rhombohedral strontium iron oxide Sr3Fe2O6 in #167 / r2SCAN+U / effective electron mass in the c direction 0.73 m_e
triclinic NiW3(PO4)6 in #1 / r2SCAN+U / m_e* at 3° from c 3.1 m_e / electron effective mass m_e* (4° off the b-axis) 4.6 m_e / m_e* (2° from a*) 18 m_e
tetragonal thallium actinium niobium oxide TlAcNb2O7 in #123 / r2SCAN / in-plane electron effective mass m*_ab 0.38 m_e
monoclinic lithium nickel fluoride LiNiF4 in #14 / r2SCAN+U / effective mass of electrons at an angle of 7° to [10−1] 3.9 m_e / effective mass of electrons at an angle of 5° to [101] 8.1 m_e / m_e* along b 11 m_e